Calculated properties

compound & case & method & remark & result \\
\hline
amorphous InGaZnO4 of low density (5.53 g/cm³) & O atom (bonded to 3 In and 1 Zn; 3.15 Å from the defect) at an O vacancy holding one H (charge -1; as H on metal; the missing O was bonded to 3 In and 1 Zn; nearest metals Zn at 2.1 Å, In at 2.3 Å, In at 2.5 Å, In at 2.5 Å and In at 2.8 Å) & r²SCAN & such values missed their lab check; a learned potential made the glass; it may ionize in a larger cell; metals trap two of the electrons, and in HSE06 such forms are almost never as stable as charge +1 & quadrupole coupling C_Q of ¹⁷O -2.36 MHz; field-gradient asymmetry η 0.80 \\
a-InGaO (In:Ga = 1:5) & O atom (bonded to 1 In and 2 Ga; 2.82 Å from the defect) at interstitial H (charge +1; as a hydroxyl; nearest metals Ga at 2.4 Å, Ga at 2.5 Å, Ga at 2.9 Å, In at 3.0 Å and Ga at 3.1 Å) & HSE06 on r2SCAN geometries & such values missed their lab check; a learned potential made the glass; includes a lasting rearrangement of the glass & quadrupole coupling C_Q of ¹⁷O 4.26 MHz \\
amorphous Ga2O3 & O atom (neighbours Ga at 1.87 Å (which has 4 O), Ga at 1.88 Å (4 O), Ga at 1.92 Å (4 O); 2.56 Å from the defect) at an O vacancy holding one H (charge +1; as H on metal; the missing O was bonded to 3 Ga; nearest metals Ga at 1.9 Å, Ga at 2.2 Å, Ga at 2.6 Å, Ga at 2.7 Å and Ga at 2.9 Å) & HSE06 on r2SCAN geometries & such values missed their lab check; a learned potential made the glass & quadrupole coupling C_Q of ¹⁷O 6.37 MHz; field-gradient asymmetry η 0.13 \\
a-InGaZnO (In:Ga:Zn = 2:1:3) & O atom (bonded to 2 In and 1 Ga; 3.12 Å from the defect) at an O vacancy with one H 2.6 Å away (charge -1; as H on metal; the missing O was bonded to 3 In and 1 Zn; the metals nearest to the vacant site are In at 1.8 Å, Zn at 2.3 Å, In at 2.3 Å, In at 2.6 Å and Zn at 2.8 Å) & LAK on r2SCAN geometries & such values missed their lab check; a learned potential made the glass; it may ionize in a larger cell; metals trap two of the electrons, and in HSE06 such forms are almost never as stable as charge +1 & quadrupole coupling C_Q of ¹⁷O 4.54 MHz \\